Simulation summary

phonons alone in PBEsol, at 300 K predicts that rhombohedral Ni2Be3Si (R-3m, no. 166) has an electron mean free path λ (300 K) of 9.9 nm.

r2SCAN+rVV10 predicts that CuAu-ordered Ga2SbAs has a cell volume per atom of 25 Å³/atom.

G0W0@r2SCAN predicts that Cu4Te3 (R-3m) (start: r²SCAN) has an inelastic lifetime τ of 2 eV electrons in the G0W0 approximation of 16.9 fs, an electron λ_inel (2 eV, G₀W₀) of 6.5 nm, a τh at 2 eV (G₀W₀) of 4.0 fs, a hole IMFP at 2 eV (G0W0) of 0.5 nm and an electron λ_inel (5 eV, G₀W₀) of 1.6 nm.

r2SCANh, of the electrons alone, at long wavelengths predicts that trigonal Zn4ZrTi3N8 (P3m1, no. 156) has a Δn of 0.401 and a refractive index of 2.984.

DFT-HSE06 predicts that ThNb3O6 (P6322) has a calculated energy band gap of 0.0 eV.

r2SCAN+rVV10 predicts that the (010) surface of RbPrCdSe3 (Cmcm) (remark: 4f levels left out) has an IP of 3.9 eV.

DFT-r2SCAN gives trigonal TiW3Re2 (P-3m1, no. 164) a cell volume per atom of 15 Å³/atom.

r2SCANh predicts that monoclinic Li2Sr4(O2)5 (C2/m, no. 12) has a calculated minimum vertical gap between the valence and conduction bands of 4.58 eV, a calculated band gap including spin-orbit coupling of 4.58 eV, a calculated density of 4.30 g cm⁻³ and an E_hull (compound itself excluded from the hull) of 36 meV atom⁻¹.

r2SCAN+rVV10 predicts that CaCd7Te16 (R-3) has a cell volume per atom of 31 Å³/atom.

r2SCAN, intrinsic part, bands filled at 300 K predicts that Pt5InBi (P4/mmm) has a spin-Hall conductivity (SHC) at the r²SCAN level of 28 ħ/e S/cm and a r2SCAN spin Hall conductivity with spin polarization parallel to the spin current of 25 ħ/e S/cm.

DFT-r2SCAN gives monoclinic Ag2AsS3 (Cm, no. 8) a calculated minimum vertical gap between the valence and conduction bands of 1.17 eV.

G0W0 with spin-orbit coupling gives orthorhombic Bi2WO6 (bismuth tungsten oxide) (Pca21, no. 29) a calculated energy band gap of 3.7 eV.

r2SCAN+U gives triclinic Cr4Ti5GeO18 (P1, no. 1) a modulus of rigidity of 105 GPa and an E of 270 GPa.

DFT-PBEsol predicts that trigonal MgSi10C10 (P3m1, no. 156) has a magnetization M of 0.0 μB per atom.

HSE06, with r2SCAN's spin-orbit correction predicts that monoclinic HfW2O8 (hafnium tungstate) (C2/c, no. 15) (wavelength: 213, thickness: 1000, diameter: 30, bias: 2, gap: HSE06, bands: semilocal) has a calculated photodiode band gap of 4.77 eV.

isotropic Eliashberg theory in r2SCAN gives Zr6TiN6H2 (R-3m) an isotropic Eliashberg Tc of 0.0 K.